Simulation summary

Within PBEsol, the (33-62) twin boundary in WC-type WC (remark: not checked against measurements) is found to have a work of separation (W_sep) of 4.90 J/m2. Within r2SCAN, the O-decorated interface (15.6 O/nm²) between two B20 CoSi(001) crystals (bottom-up layer sequence, 0° between close-packed rows) (remark: this method missed its lab check; an idealized interface; the parted faces rebuild; a lower structure may exist) is found to have a W_sep,min of 1.12 J/m2. Within RPBE, the Σ3 [1-10] (11-1)_1/(-1-15)_2 asymmetric tilt boundary in a bcc W bicrystal (remark: not checked against measurements) is found to have a work of separation (W_sep) of 5.71 J/m2. Within RPBE, the (42-61) twin grain boundary in WC-structure MoP (remark: not checked against measurements) is found to have a work of separation (W_sep) of 2.66 J/m2. Within r2SCAN, the Σ3 asymmetric [1-10] tilt GB with boundary planes (441) and (225) in CsCl-type RhAl (remark: not checked against measurements) is found to have a work of separation (W_sep) of 3.06 J/m2. Within r2SCAN, the (10-19)[1-210] symmetric tilt grain boundary in hcp Ru (remark: not checked against measurements; the cut leaves faces that lie above the crystal's plain ones) is found to have a work of separation (W_sep) of 4.75 J/m2. Within r2SCAN, the Σ3 (331)/(5 5 11)[1-10] asymmetric tilt grain boundary in fcc Cu (remark: not checked against measurements) is found to have a work of separation (W_sep) of 3.30 J/m2. Within RPBE, the CsCl-type RuAl(110) / 28.6 O atoms per nm² / CsCl-type RuAl(110) junction (listed from the bottom up, close-packed rows parallel) (remark: the same calculation in r2SCAN missed its lab check; an idealized interface; the parted faces rebuild; a lower structure may exist) is found to have a W_sep,min of 1.64 J/m2. the Σ41 (443)[1-10] symmetric tilt grain boundary in bcc Mo was studied in r2SCAN (remark: not checked against measurements), where its work of separation (W_sep) equals 4.38 J/m2. the Ag (fcc) symmetric tilt GB (Σ83, plane (735), axis [11-2]) was studied in r2SCAN (remark: not checked against measurements), where its work of separation (W_sep) equals 1.58 J/m2. the Σ61 (11 1 0)[001] symmetric tilt grain boundary in bcc Ta was studied in r2SCAN (remark: not checked against measurements), where its work of separation (W_sep) equals 4.56 J/m2. Within r2SCAN, the (120) twin grain boundary in monoclinic ZrO2 (remark: not checked against measurements) is found to have a work of separation (W_sep) of 2.10 J/m2. Within RPBE, the fcc Rh(111) / 7.1 C atoms per nm² / fcc Rh(111) junction (listed from the bottom up, close-packed rows parallel, the two leads twinned) (remark: the same calculation in r2SCAN missed its lab check; an idealized interface) is found to have a W_sep,min of 3.02 J/m2. the (211) twin boundary in rutile TiO2 was studied in r2SCAN (remark: not checked against measurements; may depend on the cell's size), where its work of separation (W_sep) equals 1.71 J/m2. the Σ9 (111)/(-1-15)[1-10] asymmetric tilt grain boundary in diamond-cubic C was studied in HSE06 (remark: not checked against measurements; the boundary was relaxed in a higher electronic state), where its work of separation (W_sep) equals 7.91 J/m2. Within r2SCAN, the Σ11 (441)/(-2-25)[1-10] asymmetric tilt grain boundary in diamond-cubic Si (remark: not checked against measurements; may not be converged) is found to have a work of separation (W_sep) of 2.66 J/m2. the Mo-terminated A15 Mo3Al(001) / 8.2 F atoms per nm² / AlMo2-terminated A15 Mo3Al(001) junction (bottom-up layer sequence, 0° between close-packed rows) was studied in PBEsol (remark: the same calculation in r2SCAN missed its lab check; an idealized interface; a lower structure may exist), where its W_sep,min equals 2.22 J/m2. the Σ25 [11-2] symmetrical tilt boundary on the (534) plane in face-centred cubic aluminum was studied in PBEsol (remark: not checked against measurements), where its work of separation (W_sep) equals 1.63 J/m2. the Σ9 (111)/(-1-15)[1-10] asymmetric tilt grain boundary in rock-salt TiN was studied in RPBE (remark: not checked against measurements; a lower structure may exist), where its work of separation (W_sep) equals 1.96 J/m2. Within r2SCAN, the (121) twin grain boundary in MnP-structure NiSi (remark: not checked against measurements) is found to have a work of separation (W_sep) of 3.02 J/m2. Within r2SCAN, the Σ27 (115)[1-10] symmetric tilt grain boundary in rock-salt MgO (remark: not checked against measurements) is found to have a work of separation (W_sep) of 1.40 J/m2. the Σ55 (9-52)[11-2] symmetric tilt grain boundary in fcc Ir was studied in RPBE (remark: not checked against measurements), where its work of separation (W_sep) equals 3.71 J/m2. Within r2SCAN, the Σ19 (532)[-111] symmetric tilt grain boundary in L12 Al3Sc (remark: not checked against measurements) is found to have a work of separation (W_sep) of 2.08 J/m2. the Σ43 (335)[1-10] symmetric tilt grain boundary in rock-salt ZrN was studied in r2SCAN (remark: not checked against measurements), where its work of separation (W_sep) equals 2.89 J/m2.